Simulation summary

r2SCAN+SOC run on SrMgSbI (R3̄m, rhombohedral) finished: spin-splitting energy ΔE (VB) = 0.00 meV, coefficient α of the SOC-induced valence-band spin splitting = 0.00 eV Å, conduction-band spin splitting = 0.00 meV, conduction band spin splitting parameter αc = 0.00 eV Å
r²SCAN run on La2NiAl10 (I4/mmm) finished: spectral position of the reflectivity minimum = 440 nm, minimum reflectance of the dip = 57 %
r²SCAN run on Ba₂BiCu₂S₅ (C2/m, monoclinic) finished: K0 = 55 GPa
r²SCAN run on Nd₃Os₄Ge₁₃ (Pm3̄n, cubic), 189Os Mössbauer effect finished: Os Mössbauer isomer shift with respect to the ¹⁸⁹Ir source = 0.39 mm/s
r2SCAN+U run on Sr3LaMn2W2O12 (P1) finished: electron mass parallel to the b-axis = 1.6 m₀, conduction-band effective mass along a = 3.2 m₀
r²SCAN run on SrCdB2O5 (C2/c) finished: cadmium electric field gradient (Vzz) = 6.81 ×10²¹ V/m², EFG asymmetry parameter η at the Cd site = 0.57
r²SCAN run on ordered Mg₀.₇₅Zn₀.₂₅O (Cm, monoclinic) finished: ΔE(VB1–VB2) = 0.00 eV
r²SCAN run on Ni₄IrPt₅ (P4/mmm, tetragonal) finished: N(EF) = 1.10 per eV per atom
r²SCAN run on ScNb₃(PO₄)₆ (R3, rhombohedral) finished: E_f = -2.71 eV per atom
r²SCAN run on Er₂YbS₄ (Pnma, orthorhombic) finished: bulk modulus = 72.5 GPa
r²SCAN run on Mg₆ZnGa₂ (C2/m, monoclinic) finished: E_f = -0.05 eV per atom
r²SCAN run on La₂Ni₃RuGe₄ (P4̄m2, tetragonal) finished: K0 = 127 GPa
r²SCAN run on SrGeTeO6 (P312) finished: 5p-projected electron count per Te site in the occupied bands = 1.3, centroid of the occupied Te 5p PDOS (E_VBM = 0) = -4.66 eV, 2p-projected electron count per O site in the occupied bands = 5.0, centroid of the occupied O 2p PDOS (E_VBM = 0) = -1.84 eV
r²SCAN run on Eu₅Pt₄ (Pnma, orthorhombic) finished: total magnetic moment per atom = 3.90 μ_B/atom
r²SCAN run on ZnGeO₃ (Pmma, orthorhombic) finished: energy above hull (E_hull) = 88 meV/atom, cohesive energy of the solid = 4.46 eV per atom, calculated density = 5.22 g/cm^3
r²SCAN run on K3AgZn2F9 (P-3m1) finished: silver 4d density of states at the Fermi energy per eV per silver atom = 1.33, zinc 3d density of states at the Fermi energy per eV per zinc atom = 0.064, fluorine 2p density of states at the Fermi energy per eV per fluorine atom = 0.10